Calculated properties

Formula & Symmetry & System & Functional & N(E) within ~0.2 eV of E$_{F}$ [states/eV per atom] \\
\hline
tetragonal Ge1 S1 Sc1 & P4/nmm & keeping the YGeS lattice & HISS & 0.261 \\